Computed values

reaction CH2CHCHCH2O* + O* → CH2CHCHCHO* + OH* on the Ru(0001) surface by optB88-vdW//rev-vdW-DF2 (remark: the same calculation in rev-vdW-DF2 missed its lab check) -> E_act vs. separately adsorbed reactants 1.73 eV
the reaction CH2CCHC(CH2)O* + O* → CH2C(O)CHCCH* + OH* on Mo(110) by optB88-vdW//rev-vdW-DF2 (remark: the same calculation in rev-vdW-DF2 missed its lab check; a lower minimum lies just before the saddle) -> E_act vs. separately adsorbed reactants 1.28 eV